Computed values

| crystal | symmetry | functional | average volume per atom [A^3/atom] |
|---|---|---|---|
| Hf2SnGeO8 | Immm | SevenNet-l3i5+D3(BJ) (machine-learned potential) | 11.8 |